Calculated properties

According to r²SCAN, an In atom (bonded to 6 O; 3.47 Å from the defect) at interstitial H (charge +1; as a hydroxyl; nearest metals In at 2.7 Å, In at 2.7 Å, In at 2.8 Å, In at 3.1 Å and In at 3.3 Å) in amorphous In2O3 (remark: such values missed their lab check, which had only other elements; a learned potential made the glass; includes a lasting rearrangement of the glass) has a QCC C_Q for In-115 of -315 MHz and an asymmetry parameter of the nuclear quadrupole interaction of 0.45.